Computed values

r2SCAN run on tetragonal NiCu₂Pt in P4/mmm finished: DOS within ~0.2 eV of EF = 1.070 states/eV per atom, average Fermi velocity = 3.061 10⁵ m/s, arithmetic mean of the Voigt and Reuss shear moduli = 64.41 GPa, VRH-averaged elastic modulus E = 174.8 GPa, C11 = 254.3 GPa, C12 = 183.5 GPa
PBEsol run on tetragonal Zr₂PdAuCu₂In₂ in P4̄m2 finished: DOS within ~0.2 eV of EF = 0.221 states/eV per atom, arithmetic mean of the Voigt and Reuss shear moduli = 41.69 GPa, VRH-averaged elastic modulus E = 113.9 GPa, C11 = 221.9 GPa, C12 = 72.70 GPa, C13 = 132.6 GPa
PBEsol run on BaCuGa in P4/nmm, on the lattice of BaPdGa finished: DOS within ~0.2 eV of EF = 0.920 states/eV per atom, intraband plasma frequency ωp (isotropic average) = 3.175 eV, Drude ħω_p (ab-plane component) = 3.674 eV, Drude ħω_p (c-axis component) = 1.806 eV, orientation-averaged ρλ product = 16.90 10⁻¹⁶ Ω m², in-plane ρ0 × λ (⊥ c) = 12.88 10⁻¹⁶ Ω m²
r2SCAN run on tetragonal TaPdZn₂ in P4/mmm finished: DOS within ~0.2 eV of EF = 0.362 states/eV per atom, average Fermi velocity = 5.849 10⁵ m/s, intraband plasma frequency ωp (isotropic average) = 5.393 eV, Drude ħω_p (ab-plane component) = 5.423 eV, Drude ħω_p (c-axis component) = 5.331 eV, orientation-averaged ρλ product = 11.99 10⁻¹⁶ Ω m²